DFT results

Calculations on Ga2 O7 Si2 (space group P2_1/c) with r²SCAN yield a ΔEf of -2.54 eV/atom.
With r²SCAN, we obtain for As2 Mg1 Si1 (space group Pna2_1) a crystal density of 3.57 g/cm^3 and an E_coh per atom of 3.45 eV/atom.